AuInSn2 [P4mm], +1.5% equibiaxial strain in (001) by PET-OMAD-S (machine-learned potential) → mean atomic volume 23.4 A^3/atom